First-principles data

Compound  Symmetry  Case  Functional  Remark  Result  experimental value
ZrGeSiN₄  Cm, #8  -  GGA-PBEsol  -  density 5.408 g/cm3; lattice parameter b 5.984 Å; c lattice constant 5.875 Å; β (conventional cell) 123.5 deg; average nearest-neighbor distance at the 6-coordinate Zr site 2.163 Å  -
AlB2-type TaB2  P6/mmm  on the lattice of MoB2  revTPSS  -  calculated band-gap energy 0.00 eV  unstrained TaB2 (P6/mmm): band gap 0 eV (metallic, no gap)
ZrGeTe  P4/nmm, #129  -  DFT-LDA  without LO-TO splitting  highest optical phonon frequency at Γ 243 1/cm  -
SiO2  I41/amd  -  GGA-PBEsol  -  calculated band-gap energy 6.07 eV  SiO2 (quartz, P3121): band gap 9.0 eV (approximate)